[ωB97X-D3(BJ)] the gas-phase protolysis WO2(NH2)Cl + NH3 → WO2(NH2)2 + HCl: interatomic distance R(W-N) of the newly created bond in the first product = 1.95 angstrom, BO_Mayer(W–N) of the new bond in product 1 = 1.13, W Hirshfeld charge (first product) = 0.82 e, r_H–Cl (new bond in product 2) = 1.28 angstrom, H–Cl Mayer bond order in the second product (new bond) = 0.99
[r2SCAN+rVV10] (0001)-oriented wurtzite Ga₀.₆₇Sc₀.₃₃N between shorted (111)-oriented iridium electrodes, single-domain ordered alloy film of 8 cation planes, less abundant cation in zigzag chains, atomically sharp contacts to fcc iridium strained to the film, first plane at the interface P points away from (remark: not checked against measurements): Bader charge averaged over the cations in cation plane 1 = 1.67 e, Bader charge averaged over the cations in cation plane 2 = 1.69 e, Bader charge averaged over the cations in cation plane 3 = 1.69 e, Bader charge averaged over the cations in cation plane 4 = 1.69 e, Bader charge averaged over the cations in cation plane 5 = 1.70 e, Bader charge averaged over the cations in cation plane 6 = 1.69 e